DFT results

With PBEsol, we obtain for ZnIrFeTi in F-43m, cubic (parallel spins) a lattice parameter along the a axis of 5.933 Å, a crystallographic density Dx of 11.49 g/cm^3 and an average nearest-neighbour interatomic distance of 2.569 Å.